Calculations on CsSbTe2 (R-3m, no. 166) with PET-OMAD-S+D3(BJ) (machine-learned potential) yield a lowest zone-center optical phonon frequency (negative if imaginary) of 50.69 cm^-1.

Calculations on PbSn4Se5 (R-3m) with r2SCAN meta-GGA yield an E_f of -0.5 eV/atom.